First-principles data

| compound | space group | case | theory | surface energy [J/m²] |
|---|---|---|---|---|
| (113̄)-oriented La₂CoIrO₆ surface | P2₁/c | O-terminated, with 3 O beneath | DFT (r2SCAN) | 1.34 |